{"compound": "CS2", "space_group": "P42/mnm, tetragonal", "method": "r²SCAN+D3(BJ)", "minimum optical phonon frequency ω_min at the Γ point (imaginary modes negative) [cm-1]": 53.86}
{"compound": "MgV2O5", "space_group": "Cmcm, orthorhombic", "method": "DFT-r2SCAN", "ΔEf [eV atom⁻¹]": -2.77}
{"compound": "C7H8N4Te", "space_group": "P21, monoclinic", "method": "rVV10", "remark": "doubtful: the cell isn't fully relaxed", "cell volume per atom [Å³ per atom]": 10.9}
{"compound": "Li2CaPbCl6", "space_group": "R3, rhombohedral", "system": "-3% uniaxial deformation along [0001]", "method": "PET-OMAD-S (machine-learned potential)", "cell volume per atom [Å³ per atom]": 23.0}
{"compound": "PbSnZn2S4", "space_group": "R3m, rhombohedral", "method": "DFT-HSE06", "remark": "doubtful: it includes the strain energy of another functional's geometry", "ΔEf [eV atom⁻¹]": -0.46}
{"compound": "Fr2PtF5", "space_group": "P4/mmm, tetragonal", "method": "PET-MAD-S 1.6 (machine-learned potential)", "cell volume per atom [Å³ per atom]": 22.5}
{"compound": "Pd2Fe3Ni2", "space_group": "R3m", "method": "DFT-r2SCAN", "cell volume per atom [Å³ per atom]": 12.6}
{"compound": "InAl4PSb4", "space_group": "I-4, tetragonal", "system": "0.5 GPa", "method": "DFT-HSE06", "(V − V0)/V0 [%]": -0.825}
{"compound": "CuAu-ordered In0.5Ga0.5Sb", "method": "DFT-r2SCAN", "relative total energy (R-3m phase taken as zero) [meV per atom]": -233.7}
{"compound": "FeN", "space_group": "I4/mmm, tetragonal", "method": "optB86b-vdW", "calculated energy gap [eV]": 0.00}
{"compound": "LiHfPd2", "space_group": "Fm-3m", "system": "on the lattice of MgHfPd2", "method": "BLYP", "bulk elastic modulus [GPa]": 86}
{"compound": "AlB2-type HfB2", "space_group": "P6/mmm, hexagonal", "method": "WC", "reflectivity at 589 nm [%]": 49.75, "n(589 nm)": 3.422, "589 nm extinction coefficient": 2.773, "n(193 nm)": 2.047, "193 nm extinction coefficient": 1.704}
{"compound": "spinel Ge2SiN4", "system": "under biaxial strain of -1.5% in the (001) plane", "method": "DFT (LDA)", "cell volume per atom [Å³ per atom]": 9.0}
{"compound": "Hf4C2AsSe", "space_group": "P-6m2, hexagonal", "method": "DFT-PBEsol", "ΔEf [eV atom⁻¹]": -1.17}
{"compound": "FeSi", "space_group": "Pm-3m", "system": "-1.5% uniaxial strain along [001]", "method": "DFT (LDA)", "calculated energy gap [eV]": 0.00, "experiment": "unstrained FeSi (ε, B20, P213): band gap = 0.06 eV"}
{"compound": "Ca2CrO3I", "space_group": "P4/nmm", "method": "MGGAC", "directional harmonic mean hole mass ⟨1/mh*⟩⁻¹ [m₀]": 3.825, "maximum local spin moment [μB]": 2.787}